{"formula": "Sc2Ti3N4 (scandium titanium nitride)", "sg": "P-3m1", "case": "(0001) plane strained biaxially by -1%", "xc": "r2SCAN meta-GGA", "out-of-plane strain ε_⊥ for the (0001) orientation [%]": 0.473}
{"formula": "TiMn2S6 (titanium manganese sulfide)", "sg": "C2/m", "case": "under an applied pressure of 2 GPa", "xc": "r²SCAN+rVV10", "V/N [A^3/atom]": 18.0}
{"formula": "fcc argon", "xc": "optB88-vdW", "calculated bandgap energy [eV]": 8.44, "lab value": "band gap = 14.17 eV (solid, Wannier exciton series limit, exciton absorption spectra)"}
{"formula": "Mo2Pt2S5Te3", "sg": "P3m1", "xc": "mBEEF", "calculated bandgap energy [eV]": 0.00}
{"formula": "SnGeCSi5", "sg": "P222", "case": "[001] axis strained uniaxially by +3%", "xc": "SCAN", "calculated bandgap energy [eV]": 0.00}
{"formula": "YLuAl2O6 (yttrium lutetium aluminum oxide)", "sg": "P4/mmm", "xc": "SevenNet-l3i5 (machine-learned potential)", "enthalpy of formation [eV/atom]": -3.17}
{"formula": "ZrV2SiC4", "sg": "P3m1", "case": "lattice parameters set to ZrMo2SiC4 values", "xc": "r2SCAN meta-GGA", "average nearest-neighbour interatomic distance [angstrom]": 1.971, "avg. 1NN shell distance (V site) [angstrom]": 1.985}
{"formula": "Ag2ZnAlTe4 (silver zinc aluminum telluride)", "sg": "Ama2", "xc": "DFT-LDA", "remark": "doubtful: it includes the strain energy of another functional's geometry", "enthalpy of formation [eV/atom]": -0.18}
{"formula": "Sr2ScAuO6 (strontium scandium gold oxide)", "sg": "Fm-3m", "case": "under an applied pressure of 3 GPa", "xc": "PBEsol0", "calculated bandgap energy [eV]": 4.02}
{"formula": "Pd-Cu-Sn compound Pd2CuSn", "sg": "P4/mmm", "xc": "HSE06 hybrid DFT", "elastic Debye temperature θ_D [K]": 288.6}
{"formula": "Mo-Ni compound MoNi7", "sg": "Fm-3m", "case": "(001) plane strained biaxially by -4.5%", "xc": "r²SCAN-L", "total magnetic moment per atom [Bohr magnetons per atom]": 0.21}
{"formula": "LiLa2NbO6 (lithium lanthanum niobium oxide)", "sg": "P21/c", "case": "(001) plane strained biaxially by -2.4%", "xc": "SevenNet-0 (machine-learned potential)", "V/N [A^3/atom]": 13.0}
{"formula": "TaW5Nb", "sg": "Fmm2", "xc": "r²SCAN+rVV10", "DOS near E_F (about ±0.2 eV) [states/eV per atom]": 0.394}
{"formula": "Ag5BiO5 (silver bismuth oxide)", "sg": "C2/m", "case": "biaxially strained by +1.6% in the (001) plane, cell otherwise fixed", "xc": "r2SCAN meta-GGA", "average nearest-neighbour interatomic distance [angstrom]": 2.210, "smallest first-neighbour distance of oxygen [angstrom]": 2.124, "longest O–neighbour distance in the first coordination sphere [angstrom]": 2.426}
{"formula": "Cs-Rb-Mg-Pb compound CsRbMgPb", "sg": "Ama2", "xc": "PET-MAD-S 1.6 (machine-learned potential)", "lowest ω_opt(Γ) (< 0 if imaginary) [1/cm]": 30.02}
{"formula": "Mn-Pd-Pt-Ni compound MnPd3PtNi3", "sg": "P-4m2", "case": "lattice parameters set to MnFe3PtNi3 values", "xc": "DFT (PBEsol)", "remark": "doubtful", "average nearest-neighbour interatomic distance [angstrom]": 2.464, "mean Pd-site bond distance (CN = 12) [angstrom]": 2.547}
{"formula": "AuAsS4", "sg": "C2/c", "xc": "HSE06 hybrid DFT", "V/N [A^3/atom]": 25.0}
{"formula": "Ni-Ag-Cu-In compound NiAg2CuIn2", "sg": "P3m1", "case": "biaxially strained by -4.5% in the (0001) plane, cell otherwise fixed", "xc": "OFR2", "DOS near E_F (about ±0.2 eV) [states/eV per atom]": 0.288}
{"formula": "δ-Al3Ni2", "case": "+0.75% shear, axes [1-100] and [0001]", "xc": "HSE12", "DOS near E_F (about ±0.2 eV) [states/eV per atom]": 0.185}
{"formula": "Cu3SbS4", "sg": "P-43m", "case": "P-42m site ordering", "xc": "r2SCAN meta-GGA", "lattice parameter a [angstrom]": 5.373}
{"formula": "iron carbide", "sg": "R-3c", "case": "120° magnetically ordered state", "xc": "DFT (PBEsol)", "remark": "doubtful", "DOS near E_F (about ±0.2 eV) [states/eV per atom]": 1.124}
{"formula": "In5Ga2Sb7 (indium gallium antimonide)", "sg": "R3m", "xc": "SG4", "lowest ω_opt(Γ) (< 0 if imaginary) [1/cm]": 18.95}
{"formula": "strontium nitride hydride", "sg": "Fd-3m", "xc": "OFR2", "electron band mass [m_e]": 0.70}
{"formula": "Y3Sc3Ta2O14 (yttrium scandium tantalum oxide)", "sg": "C2", "xc": "DFT (PBEsol)", "electron band mass [m_e]": 1.30}